Cs2AgAs (space group No. 63), (001) biaxial strain, ε = +4.5% | HSE06 | calculated bandgap energy 1.6 eV
RuPt (space group No. 221), keeping the RuAl lattice | PBEsol | D(E) averaged from about 0.2 eV below to about 0.2 eV above E_F 1.196 states/eV per atom | average Fermi velocity 4.589 10⁵ m/s
PdNi2Ga (space group P4/mmm), on the lattice of PdNi2Al | HSE03 | magnetic moment per atom 0.3 μB per atom
Si3GeC4 (space group No. 215) | RPA@r2SCAN | ΔE_mix vs. F-43m SiC and F-43m GeC 2.696 meV atom⁻¹
YRu2Ga2C (space group No. 123), keeping the YFe2Ga2C lattice | r2SCAN | D(E) averaged from about 0.2 eV below to about 0.2 eV above E_F 0.457 states/eV per atom
Pb2ZrTaO6 (space group No. 160) | HSE06 | volume 14 A^3/atom
Ti3Mo2Pt (space group P4/mmm), at 4 GPa | PBEsol+SOC | D(E) averaged from about 0.2 eV below to about 0.2 eV above E_F 0.992 states/eV per atom
Ba2Ca4HfO8 (space group No. 139) | r2SCAN+rVV10 | E_form -3.1 eV per atom